Simulation summary

LC-ωPBE-D3(BJ)/SMD//B3LYP-D4 with no outer waters gives the aqueous conversion of [CdF(OH)(H2O)3] (distorted trigonal bipyramidal, singlet) to [CdF(OH)(H2O)] (T-shaped, singlet) (balancing H2O in the liquid state) (remark: not checked against measurements; a structure keeps a stray imaginary mode) a standard Gibbs energy change at 25 °C of 5.6 kJ/mol.
ωB97M-V/SMD//B3LYP-D4 with no outer waters predicts that the aqueous conversion of [In(C6H15NO3)(H2O)3]³⁺ (capped octahedral, singlet, ligand bound by 3 alcohol OH and 1 amine N, protonated at coordinated alcohol O ×3) to [In(C6H15NO3)(H2O)5]³⁺ (octahedral, singlet, ligand bound by 1 alcohol O, protonated at alcohol O ×2 and amine N) (balanced by liquid water; ligand, in any protonation state: triethanolamine) (remark: not checked against measurements) has a standard Gibbs energy change at 25 °C of 23.5 kJ/mol.
r²SCAN-D4/SMD//B3LYP-D4 with no outer waters predicts that the aqueous conversion of [NiCl2(H2O)4] (octahedral, triplet) to [NiCl2(H2O)3] (square pyramidal, triplet) (balanced by liquid water) (remark: not checked against measurements) has a standard Gibbs energy change at 25 °C of 20.7 kJ/mol.
r²SCAN-D4/SMD//B3LYP-D4 with no outer waters gives the aqueous conversion of [La(H2O)9]³⁺ (tricapped trigonal prismatic, singlet) to [La(H2O)8]³⁺ (square antiprismatic, singlet) (balancing H2O in the liquid state) (remark: not checked against measurements) a standard Gibbs energy change at 25 °C of 10.3 kJ/mol.
r²SCAN-D4/SMD//B3LYP-D4 with no outer waters predicts that the aqueous conversion of [FeF3(OH)(H2O)2]⁻ (distorted octahedral, sextet) to [FeF3(OH)(H2O)]⁻ (trigonal bipyramidal, sextet) (balanced by liquid water) (remark: not checked against measurements) has a standard Gibbs energy change at 25 °C of -7.4 kJ/mol.
ωB97M-V/SMD//B3LYP-D4 with no outer waters predicts that the aqueous conversion of [Zn(C2H3O2)(H2O)5]⁺ (octahedral, singlet, ligand bound by 1 carboxyl O) to [Zn(C2H3O2)(H2O)4]⁺ (octahedral, singlet, ligand bound by 2 carboxyl O) (balanced by liquid water; ligand, in any protonation state: acetate) (remark: not checked against measurements) has a standard Gibbs energy change at 25 °C of 1.4 kJ/mol.
PBE0-D3(BJ)/SMD//B3LYP-D4 with no outer waters gives the aqueous conversion of [Fe(C2H3O2)(OH)(H2O)4]⁺ (octahedral, sextet, ligand bound by 1 carboxyl O) to [Fe(C2H3O2)(OH)(H2O)3]⁺ (octahedral, sextet, ligand bound by 2 carboxyl O) (balanced by liquid water; ligand, in any protonation state: acetate) (remark: not checked against measurements) a standard Gibbs energy change at 25 °C of 0.2 kJ/mol.
PBE0-D3(BJ)/SMD//B3LYP-D4 with no outer waters predicts that the aqueous conversion of [Ga(C6H4O2)(H2O)4]⁺ (octahedral, singlet, ligand bound by 2 phenolic O) to [Ga(C6H5O2)(OH)(H2O)4]⁺ (octahedral, singlet, ligand bound by 1 phenolic O, protonated at phenolic O) (balanced by liquid water; ligand, in any protonation state: catecholate) (remark: not checked against measurements) has a standard Gibbs energy change at 25 °C of 32.5 kJ/mol.